{"formula": "Sr4BiSbO", "sg": "I4mm", "xc": "r2SCAN+rVV10", "EFG Vzz (Bi) [×10²¹ V/m²]": -5.95, "EFG asymmetry parameter η at the Bi site": 0.00, "size of the Bi NMR quadrupolar coupling CQ [MHz]": 60.7, "highest-frequency Bi NQR line [MHz]": 10.1, "EFG Vzz (Sb) [×10²¹ V/m²]": -2.92, "EFG asymmetry parameter η at the Sb site": 0.00}
{"formula": "Ba4SbP", "sg": "P4/mmm, no. 123", "xc": "r2SCAN+rVV10", "density of states at the Fermi level [per eV per atom]": 0.49}
{"formula": "Rh4YCaGe4", "sg": "P4/mmm, no. 123", "xc": "DFT-r2SCAN", "imaginary part of the interband dielectric function at 3 eV": 11, "imaginary part of the interband dielectric function at 5 eV": 7.0}
{"formula": "Cr2InS4", "sg": "Fd-3m, no. 227", "xc": "r2SCAN with spin–orbit coupling", "mL(Cr) with spins along the a direction [μ_B]": -0.020}
{"formula": "NbZr2Mg", "sg": "C2/m, no. 12", "xc": "DFT-r2SCAN", "CIE 1976 lightness": 84, "CIE a*": -1, "b* (CIELAB color)": 6, "CIELAB chroma": 6}
{"formula": "Ir5Ce", "sg": "P6/mmm, no. 191", "xc": "DFT-r2SCAN", "CIE 1976 lightness": 85, "CIE a*": 1, "b* (CIELAB color)": 3, "CIELAB chroma": 4}
{"formula": "AsSeS", "sg": "P21, no. 4", "xc": "r2SCAN+rVV10", "compression modulus [GPa]": 13}
{"formula": "AuMn3N", "sg": "Pm-3m, no. 221", "xc": "DFT-r2SCAN", "average volume of manganese atoms by Bader partitioning [Å3]": 10.4, "average volume of gold atoms by Bader partitioning [Å3]": 23.7, "average volume of nitrogen atoms by Bader partitioning [Å3]": 9.9}
{"formula": "TlBiMgBr6", "sg": "P-31c", "xc": "DFT-HSE06", "calculated direct band gap [eV]": 3.68, "calculated fundamental gap including spin–orbit effects [eV]": 2.66, "calculated min. direct gap (incl. SOC) [eV]": 2.66}
{"formula": "Sb4O5F2", "sg": "P21/c", "xc": "r2SCAN+rVV10", "∂Eg/∂p [meV/GPa]": -112, "calculated derivative of the band gap with respect to ln V [eV]": 1.90, "calculated rate of change of the minimum vertical gap with the natural logarithm of volume [eV]": 1.77, "bulk modulus −V(∂P/∂V) [GPa]": 17.0}
{"formula": "AuK5PoO2", "sg": "P4/mmm, no. 123", "xc": "r2SCAN+rVV10", "nearest-neighbour Au–O distance [Å]": 2.00, "nearest-neighbour K–O distance [Å]": 2.61, "nearest-neighbour K–Po distance [Å]": 3.64}
{"formula": "Sb2Se3", "sg": "P21/c", "xc": "r2SCAN+rVV10", "nearest-neighbour Sb–Se distance [Å]": 2.57}
{"formula": "C11H9ClN2", "sg": "P-1", "xc": "r2SCAN+rVV10", "effective mass of electrons [m0]": 3.60}
{"formula": "IrRaF6", "sg": "R-3, no. 148", "xc": "DFT-r2SCAN", "m*_DOS (electrons) [m0]": 17, "Nc at 300 K [per cm³]": 1.8e+21, "energy separation to the next conduction band of the same spin [eV]": 2.84, "energy distance to the bottom of the conduction band of opposite spin [eV]": 2.55, "hole effective mass mh* [m0]": 20, "mdh* [m0]": 17}
{"formula": "Pt8SrBaB2", "sg": "P6/mmm, no. 191", "xc": "DFT-r2SCAN", "nearest-neighbour Pt–B distance [Å]": 2.19, "nearest-neighbour Pt–Pt distance [Å]": 2.79, "nearest-neighbour Sr–Pt distance [Å]": 3.17, "nearest-neighbour Ba–Pt distance [Å]": 3.24}
{"formula": "Al2CuIr2MnTi2", "sg": "P-4m2, no. 115", "xc": "DFT-r2SCAN", "Ti-3d N(EF) per eV per Ti atom": 0.32, "Mn-3d N(EF) per eV per Mn atom": 0.41, "Ir-5d N(EF) per eV per Ir atom": 0.22, "Cu-3d N(EF) per eV per Cu atom": 0.15, "Al-3p N(EF) per eV per Al atom": 0.18}
{"formula": "MgWO4 (magnesium tungsten oxide)", "sg": "Pbcn, no. 60", "xc": "DFT-r2SCAN", "ratio of bulk modulus to shear modulus": 1.82, "longitudinal elastic wave velocity (vl) [km/s]": 5.65, "vt [km/s]": 3.18, "average speed of sound [km/s]": 3.54, "Debye temperature θD [K]": 472, "theoretical minimum κL [W/m-K]": 1.3}
{"formula": "Ba2SrThSe7", "sg": "Imm2", "xc": "r2SCAN+rVV10", "effective mass of electrons [m0]": 0.38}
{"formula": "Nb2RuPd", "sg": "P4/mmm", "xc": "DFT-r2SCAN", "Nb-4d N(EF) per eV per Nb atom": 0.85, "Ru-4d N(EF) per eV per Ru atom": 0.48, "Pd-4d N(EF) per eV per Pd atom": 0.20}
{"formula": "Ga4Mn5V", "sg": "P4/mmm, no. 123", "xc": "DFT-r2SCAN", "m(V) [μ_B]": -1.83}
{"formula": "K2C5O9N8", "sg": "P-1", "xc": "DFT-r2SCAN", "energy offset between the first and second valence bands [eV]": 0.07}
{"formula": "Mg2Ge (magnesium germanide)", "sg": "P4/nmm, no. 129", "xc": "DFT-r2SCAN", "(ρλ)_max (worst transport axis) [×10⁻¹⁶ Ω m²]": 38.3}
{"formula": "Sn2TiKCl8", "sg": "P2/m, no. 10", "xc": "r2SCAN+U+rVV10", "EFG Vzz (K) [×10²¹ V/m²]": -1.68, "EFG asymmetry parameter η at the K site": 0.33, "size of the K NMR quadrupolar coupling CQ [MHz]": 2.44, "highest-frequency K NQR line [MHz]": 1.24, "EFG Vzz (Ti) [×10²¹ V/m²]": 6.94, "EFG asymmetry parameter η at the Ti site": 0.04}
{"formula": "RuMn2Si", "sg": "F-43m, no. 216", "xc": "DFT-r2SCAN", "total magnetic moment per atom [μB per atom]": 0.00}